First-principles data

1. a-InGaZnO4, O atom (bonded to 1 Ga and 2 Zn; 2.76 Å from the defect) at interstitial H (charge +1; as a hydroxyl; nearest metals In at 2.6 Å, In at 2.7 Å, Ga at 3.0 Å, Ga at 3.0 Å and Zn at 3.4 Å): r²SCAN (remark: not checked against measurements; a learned potential made the glass; without the cell's charged background, about 0.2 eV higher per unit of positive charge; with the core hole its sign may differ) initial-state ΔBE(O 1s) vs. the O mean in the defect-free film -0.21 eV, ΔEB(O 1s, initial state) with respect to the same site in the defect-free cell 0.12 eV